Calculated properties

## Cd2CaGeSi (space group I4mm), on the lattice of CaAg2GeSi
OFR2 results
DOS within ~0.2 eV of EF: 0.372 states/eV per atom

## NbBa2LiO6 (space group Fm-3m)
MACE-MPA-0 (machine-learned potential) results
polycrystalline longitudinal sound velocity: 4.608 km/s
transverse sound velocity vt of the polycrystalline aggregate: 2.272 km/s
θD from elastic constants: 312.6 K

## InGa3AsSb3 (space group Cm), at 6 GPa
vdW-DF-cx results
DOS within ~0.2 eV of EF: 0.365 states/eV per atom

## HgNa2Cs2Sb2 (space group R-3m), on the lattice of Cs2Na2HgAs2
BLYP+D3(BJ) results
remark: without LO-TO splitting
highest phonon wavenumber at q = 0 (without LO–TO splitting): 216 cm^-1

## Bi3AuCu (space group P2_1/m)
PBEsol results
softest optical mode frequency at q = 0 (negative if unstable): 33.86 cm^-1

## ordered Mo0.75W0.25O3 (space group P1), -3% biaxial strain in the (001) plane
PET-OMAD-S (machine-learned potential) results
E_strained − E_unstrained: 5.877 meV per atom
average of the two in-plane principal stresses (tension taken as positive): -2.593 GPa

## ordered Ba0.75Ca0.25Se (space group P4/mmm)
PET-OMAD-S+D3(BJ) (machine-learned potential) results
formation enthalpy: -2.01 eV per atom

## ordered ZnS0.25Se0.5Te0.25 (space group I-42m), -2% uniaxial strain along [001]
HSE06 results
volume: 23.5 Å³ per atom

## wurtzite ZnS, -1.6% uniaxial strain along [11-20]
r2SCAN results
⟨ε⊥⟩: 0.438 %

## PtFe2Mn (space group R-3m)
MACE-MPA-0 (machine-learned potential) results
remark: not the ground state
volume: 12.9 Å³ per atom

## BiMgO3 (space group R-3), +2% biaxial strain in the (10-10) plane, other dimensions held
HSE06 results
calculated energy gap: 1.78 eV

## Pd9Al2Cd (space group P-3m1)
PBEsol results
softest optical mode frequency at q = 0 (negative if unstable): 33.51 cm^-1

## ThK2I6 (space group P-31m)
rev-vdW-DF2 results
formation enthalpy: -1.64 eV per atom

## kotulskite (PdTe) (space group P6_3/mmc), +2.4% uniaxial strain along [1-100]
PBEsol results
remark: without LO-TO splitting
highest phonon wavenumber at q = 0 (without LO–TO splitting): 189 cm^-1

## ZnSnP2 (space group P-4m2), +1.6% biaxial strain in the (001) plane, other dimensions held
PBEsol results
calculated min. direct gap: 0.412 eV
measured: unstrained ZnSnP2 (chalcopyrite, I-42d): band gap 1.45 eV

## AlCuAu4 (space group Cmmm)
r2SCAN results
room-temperature resistivity: 8.9 uOhm cm